We ran rev-vdW-DF2 on bond cleavage in N2O* yielding NO* and N* on the (111) facet of Ir after preadsorption of 1.9 C5H4Et per nm² (1.61 nm² cell) and found that its N-N distance in the transition state (breaking bond) is 1.94 Å, its magnitude of the transition state's imaginary frequency (rigid slab) is 358 cm-1, its net Bader charge on the adsorbate in the transition state is -0.89 e and its zero-point correction to the forward barrier is -0.04 eV.

We ran rev-vdW-DF2 on bond cleavage in N2O* yielding NO* and N* on the (110) facet of Mo after preadsorption of 2.3 C5H4Et per nm² (1.75 nm² cell) and found that its N-N distance in the transition state (breaking bond) is 1.89 Å, its magnitude of the transition state's imaginary frequency (rigid slab) is 279 cm-1, its net Bader charge on the adsorbate in the transition state is -1.83 e and its zero-point correction to the forward barrier is -0.04 eV.